Computed values

We ran HSE06-D3(BJ) on r2SCAN+rVV10 geometries on a bilayer of SnSSe (S-Sn-Se from the bottom) on ZrSe2 in AbC BaC stacking (sites lettered from the bottom, anions in capitals, strained to a common lattice) (remark: not checked against measurements; sensitive to the layer spacing, which this method didn't relax) and found that its energy relative to AbC AcB stacking is 14.64 meV per unit cell.

We ran r2SCAN+rVV10 on a SnSSe-on-SnSe2 heterobilayer at a fractional upper-layer shift of 5/12 of the long unit-cell diagonal from the AbC CbA registry, SnSSe ordered Se-Sn-S bottom to top (sites lettered from the bottom, anions upper-case, strained to a shared lattice, AbC AcB at 1/3) (remark: not checked against measurements) and found that its energy relative to AbC AcB stacking is 11.07 meV per unit cell, its interlayer spacing between the facing atomic planes is 3.205 Å and its electrostatic potential step (vacuum above minus below) is -292.5 mV.